## rhombohedral Li₂CaPbCl₆ (lithium calcium lead chloride) (#146), -1.5% uniaxial deformation along [0001]
PET-OMAD-S (machine-learned potential) results
average volume per atom: 23.2 Å3/atom